First-principles data

Ga2SbNAs2 (space group P3m1) / HSE / near-Fermi-level density of states (DOS, window half-width ≈ 0.4 eV) 0.222 states/eV per atom
AsC4Cr6P3Ti2 (space group Cm), on the lattice of Ti2V6C4AsP3 / r²SCAN (remark: doubtful) / near-Fermi-level density of states (DOS, window half-width ≈ 0.4 eV) 0.486 states/eV per atom / spin polarization near the Fermi level 28.08 % / highest spin magnetic moment among all atomic sites 2.062 μ_B
intermetallic TiAl2 (space group I41/amd), -1.6% biaxial strain in the (100) plane / r²SCAN / near-Fermi-level density of states (DOS, window half-width ≈ 0.4 eV) 0.406 states/eV per atom / strain energy 6.619 meV/atom / mean in-plane normal stress in the tension-positive convention -4.140 GPa
MnAu2Al (space group Pmmm) / HISS / near-Fermi-level density of states (DOS, window half-width ≈ 0.4 eV) 0.244 states/eV per atom / highest spin magnetic moment among all atomic sites 4.454 μ_B